{"formula": "aqueous conversion of [GaF4(H2O)2]⁻ (octahedral, singlet) to [GaF4]⁻ (tetrahedral, singlet)", "case": "water gained or lost referenced to the liquid", "xc": "ωB97M-V/SMD//B3LYP-D4 with no outer waters", "remark": "not checked against measurements", "standard Gibbs free energy change at 25 °C [kJ mol⁻¹]": -16.4}
{"formula": "amorphous Ga-Zn oxide (Ga:Zn = 5:1)", "case": "Ga atom (bonded to 5 O; 3.84 Å from the defect) at an O vacancy holding two H (charge +2; as one H on metal and a hydroxyl; the missing O was bonded to 2 Ga and 2 Zn; nearest metals Ga at 1.8 Å, Zn at 2.2 Å, Ga at 2.3 Å, Zn at 2.5 Å and Ga at 3.2 Å)", "xc": "r2SCAN", "remark": "such values missed their lab check; a learned potential made the glass", "gallium-71 quadrupolar coupling C_Q [MHz]": -24.4, "quadrupolar asymmetry parameter ηQ": 0.89}